{"compound": "non-crystalline In-Zn oxide of metal composition In:Zn = 5:1", "system": "In atom (bonded to 5 O and 1 H; to 6 O without the defect; 1.95 Å from the defect) at an O vacancy holding two H (charge +2; as one H on metal and a hydroxyl; the missing O was bonded to 4 In and 1 Zn; nearest metals Zn at 2.0 Å, In at 2.3 Å, In at 2.6 Å, In at 2.7 Å and In at 2.8 Å)", "method": "LAK on r²SCAN geometries", "remark": "such values missed their lab check, which had only other elements; a learned potential made the glass", "quadrupole coupling constant C_Q of ¹¹⁵In [MHz]": -104}
{"compound": "the gas-phase ligand exchange Co(tmeda)Cl2 + Si2H6 → CoH(tmeda)Cl + SiH3SiH2Cl", "system": "tmeda: tetramethylethylenediamine", "method": "transition-state theory with Eckart tunneling on PBE0-D3(BJ)//ωB97X-D3(BJ)", "remark": "not checked against measurements", "log10 of the high-pressure-limit rate constant (cm³ molecule⁻¹ s⁻¹) at 100 °C": -27.9, "log10 of the high-pressure-limit rate constant (cm³ molecule⁻¹ s⁻¹) at 200 °C": -25.2, "log10 of the high-pressure-limit rate constant (cm³ molecule⁻¹ s⁻¹) at 300 °C": -23.4, "log10 of the high-pressure-limit rate constant (cm³ molecule⁻¹ s⁻¹) at 400 °C": -22.2}